Simulation summary

Ca5O13V3 (P-3, trigonal); r²SCAN+U; magnetization M 0.00 μB per atom
Ge2NbZr2(111) slab (P4/mbm, tetragonal); DFT (r2SCAN); γ_surf 2.04 J m-2
Ag6Cl12Rb (R-3, rhombohedral); r²SCAN+rVV10; volume per atom 24.1 A^3/atom
AlB2Co5Zr2 (P4/mbm, tetragonal); DFT (r2SCAN); density ρ 7.60 g/cc; ΔE vs. competing phases 22 meV per atom; cohesive energy 5.60 eV atom⁻¹; D(E_F) 0.33 per eV per atom
Ca2Cl3NaNi (P4/mmm, tetragonal); hybrid DFT (HSE06); calculated minimum vertical gap between the valence and conduction bands 2.11 eV
Hf3O8Yb2 (P-1, triclinic); hybrid DFT (HSE06); magnetization M 0.00 μB per atom
CuMoO6V (C2/m, monoclinic); r²SCAN+U+rVV10; density ρ 4.96 g/cc; ΔE vs. competing phases 37 meV per atom
B82-AlZr2(21-30) slab; DFT (r2SCAN); γ_surf 1.90 J m-2
CrGaO5Si (Pnma, orthorhombic); DFT (r2SCAN); largest atomic magnetic moment 2.39 Bohr magnetons; saturation magnetic polarisation J_s 0.00 T; ferromagnetic stabilization energy relative to the lowest competing magnetic order -8 meV per magnetic atom
weberite-type La3TaO7 (Cmcm); hybrid DFT (HSE06); calculated minimum vertical gap between the valence and conduction bands 5.21 eV; density ρ 7.16 g/cc; ΔE vs. competing phases -44 meV per atom; vs experiment: band gap = 4.6 eV (orthorhombic weberite)
Al4C4Hf(0001) slab (P-3m1, trigonal); DFT (r2SCAN); molecular CH4 adsorption energy (DFT, r2SCAN) -0.06 eV
FeGaGeIr (F-43m, cubic); DFT (r2SCAN); largest atomic magnetic moment 2.43 Bohr magnetons; saturation magnetic polarisation J_s 0.00 T; spin polarization ratio at the Fermi energy (absolute value) 0.00 %; ferromagnetic stabilization energy relative to the lowest competing magnetic order -225 meV per magnetic atom
Mo3NaTe3 (P63/m, hexagonal), H at an interstitial site; r²SCAN+rVV10 (remark: may include the filling of a band); single-atom hydrogen binding energy in the host -0.45 eV
Li4Mg3O5 (R-3m, rhombohedral); DFT (r2SCAN); G 101 GPa; Young's modulus of elasticity 238 GPa
GaTe4Y5 (C2/m, monoclinic); r²SCAN+rVV10; G 37 GPa; Young's modulus of elasticity 93 GPa
Al2As4CdSn (I-42m, tetragonal); r²SCAN+rVV10; volume per atom 25.1 A^3/atom